Calculated properties

With RPBE, we obtain for a single oxygen adatom on bare TiN(111) ending in Ti (remark: the same calculation in r2SCAN+rVV10 missed its lab check on barriers; the program warned about an electronic state; the slab's magnetism may be an artefact) a minimum activation energy for surface diffusion by hopping of 0.429 eV.

Calculations on an isolated Mo adatom on Ir(111) covered with 0.25 ML of I with PBEsol (remark: not checked against measurements; the adatom is metastable, as it's lower once it enters or rearranges the surface; the added element's arrangement is assumed) yield a minimum activation energy for surface diffusion by hopping of 0.579 eV.

With HSE06//r2SCAN+rVV10, we obtain for a single Rh adatom on bare GaN(10-10) (remark: the same calculation in r2SCAN+rVV10 missed its lab check on barriers) a minimum activation energy for surface diffusion by hopping of 0.017 eV and an adatom migration barrier for hopping in the second most favorable direction of 0.954 eV.

Calculations on a single cobalt adatom on a pseudomorphic copper monolayer on cobalt (0001) with RPBE (remark: not checked against measurements; the added element's arrangement is assumed) yield a minimum activation energy for surface diffusion by hopping of 0.030 eV.

Calculations on a single Ru adatom on Cu(111) with Sn in a quarter of its top layer with r2SCAN+rVV10 (remark: not checked against measurements; functionals disagree on its spin; the added element's arrangement is assumed) yield a minimum activation energy for surface diffusion by hopping of 0.492 eV and an Ea for exchange with a surface atom of 1.038 eV.

With PBEsol, we obtain for a single Mn adatom on Ru(0001) (remark: the same calculation in r2SCAN+rVV10 missed its lab check on barriers) a minimum activation energy for surface diffusion by hopping of 0.206 eV.

With RPBE, we obtain for an Mo monomer on Mo(110) (remark: the same calculation in r2SCAN+rVV10 missed its lab check on barriers) a minimum activation energy for surface diffusion by hopping of 0.559 eV.

Calculations on a single adatom of Mo on W(110) with one quarter of its top-layer sites taken by Ag with RPBE (remark: not checked against measurements; the added element's arrangement is assumed) yield a minimum activation energy for surface diffusion by hopping of 1.897 eV and an Ea for exchange with a surface atom of 1.374 eV.

With r2SCAN+rVV10, we obtain for a single Au adatom on bare θ-TaN(0001), ending in Ta (remark: this method missed its lab check on barriers; the slab's magnetism may be an artefact) a minimum activation energy for surface diffusion by hopping of 0.317 eV.

Calculations on a lone Al adatom on H/Si(111) with every first-layer Si atom bearing one H with rev-vdW-DF2 (remark: the same calculation in r2SCAN+rVV10 missed its lab check on barriers; the adatom is only metastable, as it can react with the surface) yield a minimum activation energy for surface diffusion by hopping of 0.077 eV.

Calculations on a single Mo adatom on Ta(110) under 3% of biaxial tension with PBEsol (remark: not checked against measurements) yield a minimum activation energy for surface diffusion by hopping of 0.763 eV.

With rev-vdW-DF2, we obtain for a single adatom of Bi on a one-layer-thick MoS2 sheet (remark: the same calculation in r2SCAN+rVV10 missed its lab check on barriers) a minimum activation energy for surface diffusion by hopping of 0.040 eV.

With PBEsol, we obtain for a single Rh adatom on the Rh_0.75Mo_0.25 surface alloy on Rh(111) (alloyed in the top layer only) (remark: not checked against measurements; the added element's arrangement is assumed) a minimum activation energy for surface diffusion by hopping of 0.844 eV.

Calculations on an isolated Ru atom on pristine W2N(001) (tetragonal, prototype β-Mo2N) with rev-vdW-DF2 (remark: the same calculation in r2SCAN+rVV10 missed its lab check on barriers; the adatom is metastable, as it's lower once it enters or rearranges the surface; it may sink or react before it hops; the surface is metastable, as it has a lower form) yield a minimum activation energy for surface diffusion by hopping of 1.071 eV.

With rev-vdW-DF2, we obtain for a single Cu atom adsorbed on clean TaC(100) (remark: the same calculation in r2SCAN+rVV10 missed its lab check on barriers) a minimum activation energy for surface diffusion by hopping of 0.159 eV.

With RPBE, we obtain for an isolated Mo adatom on Au(100) (remark: the same calculation in r2SCAN+rVV10 missed its lab check on barriers; the adatom is metastable, as it's lower once it enters or rearranges the surface; functionals disagree on its spin) a minimum activation energy for surface diffusion by hopping of 0.756 eV and an Ea for exchange with a surface atom of 0.072 eV.

With rev-vdW-DF2, we obtain for a single Si adatom on bare β-Mo2N(001) (remark: the same calculation in r2SCAN+rVV10 missed its lab check on barriers) a minimum activation energy for surface diffusion by hopping of 1.439 eV.

Calculations on a Pt adatom on O-covered Pt(111) (θ = 0.25 ML) with PBEsol (remark: not checked against measurements; the adatom is metastable, as it's lower once it enters or rearranges the surface; the added element's arrangement is assumed) yield a minimum activation energy for surface diffusion by hopping of 0.719 eV.

With r2SCAN+rVV10, we obtain for an isolated Pt adatom on Al(111) (remark: this method missed its lab check on barriers) a minimum activation energy for surface diffusion by hopping of 0.097 eV and an Ea for exchange with a surface atom of 0.547 eV.